1. hydroxylated α-cristobalite SiO₂(101) with 4.9 single silanols per nm², reaction O-MoCl4* + BEt3 → O-MoEtCl3* + BEt2Cl (ligand swap with a co-reactant; following O-H* + MoCl5 → O-MoCl4* + HCl; the grafted Mo is bonded to one O of the surface), surface supercell of 1.63 nm²: HSE06-D3(BJ)//r2SCAN+rVV10 (remark: not checked against measurements) adsorption energy of the reactant before it reacts (negative values mean binding) -0.45 eV, energy of reaction between isolated reactants and isolated products -0.22 eV, product-complex energy relative to the separated reactants (products adsorbed, not yet desorbed) -0.38 eV, desorption energy of the gaseous product 0.16 eV
2. InGaZnO₄ (amorphous), In atom (bonded to 5 O; 3.73 Å from the defect) at interstitial H (charge -1; as a hydroxyl; nearest metals Zn at 2.4 Å, Ga at 2.4 Å, Zn at 2.5 Å, In at 2.7 Å and In at 2.8 Å): r2SCAN (remark: not checked against measurements; a learned potential made the glass; metals trap two of the electrons, and in HSE06 such forms are almost never as stable as charge +1; without the cell's charged background, about 0.2 eV higher per unit of positive charge; with the core hole its sign may differ) initial-state chemical shift of the In 1s binding energy from its mean in the defect-free film 0.34 eV, initial-state ΔBE(In 1s) vs. the same atom without the defect 0.04 eV